Simulation summary

HSE06 on r2SCAN+rVV10 geometries run on erbium-doped zinc blende GaN, 8.33 at.% on the cation sublattice, zero external stress, random alloy modelled by one Ga44Er4N48 SQS (remark: this method missed its lab check; 4f levels left out) finished: calculated VBM–CBM gap (counting any defect levels) = 3.1 eV
LAK on r2SCAN geometries run on low-density amorphous InGaZnO4 (5.53 g/cm³), Zn atom (bonded to 4 O; 2.51 Å from the defect) at interstitial H (charge +1; as a hydroxyl; nearest metals Zn at 2.5 Å, Zn at 2.5 Å, In at 2.8 Å, Zn at 3.4 Å and In at 3.5 Å) (remark: such values missed their lab check; a learned potential made the glass; the sign means little, as η is near 1) finished: ⁶⁷Zn quadrupole coupling C_Q (eQV_zz/h) = 16.7 MHz
hybrid DFT (HSE06) run on B-Ta2O5 (C2/c), vanadium (V, which isn't a vacancy) on Ta's site (remark: less sure for a partly filled d or f shell; the carriers may be the host's own; a charge may not be stable; the host's gap is unsure; this method missed its lab check) finished: ε(+2/0) − Ev = 1.14 eV, Ec − ε(+2/0) = 3.62 eV
hybrid DFT (HSE06) run on Ge (germanium), Mn_Ge, total spin moment of 4 μB in the -1 charge state and 5 μB in the -2 charge state finished: mass-weighted atomic displacement between the relaxed -1 and -2 charge states = 2.10 amu^½ Å, peak atomic displacement for the -1/-2 charge-state pair = 0.07 Å
hybrid DFT (HSE06) run on V_O near the SiO2/Si(001) interface, model 2, within a-SiO2, 0.2 Å beyond interface 1, first shell of 2 Si (remark: one site in one model; one charge is only metastable; this method missed its lab check) finished: ε(+1/0) − E_VBM, Si = -2.02 eV, trap level depth Ec − Et for the +1/0 transition, relative to Ec of silicon = 3.14 eV, thermodynamic charge-state transition energy (+1/0) measured from the valence band top of amorphous SiO2 = 1.75 eV, trap depth below the conduction band of amorphous SiO2, +1/0 transition = 5.72 eV
optB88-vdW//rev-vdW-DF2 run on adsorbed SiF2 on Si-terminated tetragonal MoSi2(112) (remark: the same calculation in rev-vdW-DF2 missed its lab check on binding energies) finished: harmonic free energy of adsorption at 10 Pa and 200 °C = -0.45 eV, harmonic free energy of adsorption at 10 Pa and 300 °C = -0.19 eV, harmonic free energy of adsorption at 10 Pa and 400 °C = 0.06 eV
DFT (r2SCAN) run on amorphous multicomponent oxide with In, Ga and Zn cations in a mole ratio of 2:1:1, Ga atom (bonded to 4 O; 2.67 Å from the defect) at an O vacancy holding one H (charge +1; as H on metal; the missing O was bonded to 2 In and 1 Ga; nearest metals In at 2.1 Å, In at 2.4 Å, Zn at 2.6 Å, Ga at 2.7 Å and Zn at 3.1 Å) (remark: not checked against measurements; a learned potential made the glass; without the cell's charged background, about 0.2 eV higher per unit of positive charge; with the core hole its sign may differ) finished: Ga 1s BE shift (initial state only) vs. mean Ga BE of the defect-free film = 0.21 eV, defect-induced initial-state shift in the Ga 1s binding energy of the same atom = 0.24 eV
binary-encounter-Bethe (BEB) theory on Hartree-Fock orbitals with an ωB97M-V threshold run on gaseous AlH(OEt), name: ethoxohydridoaluminium (remark: not checked against measurements) finished: total electron ionization (EI) cross-section maximum = 10.3 Å², electron energy at which the ionization cross section peaks = 71 eV